Bi₂ClS₄Sc (C2/m, no. 12), P substitutional on S (PS) (next to 1 Bi and 2 Sc), 1 in 12; WC; calculated widest gap near the Fermi level: 1.116 eV; calculated gap between filled and empty levels: 0.000 eV
YWN3 (Cmcm), neutral W vacancy, 30-atom cell; HSE (remark: doubtful); calculated widest gap near the Fermi level: 0.656 eV
BiBr₆CdCs (P312, no. 149); HSE12; calculated widest gap near the Fermi level: 4.712 eV; calculated gap between filled and empty levels: 4.712 eV
CdZn2SSe2 (I-4m2); DD-r²SCANH; calculated widest gap near the Fermi level: 2.568 eV; calculated gap between filled and empty levels: 2.568 eV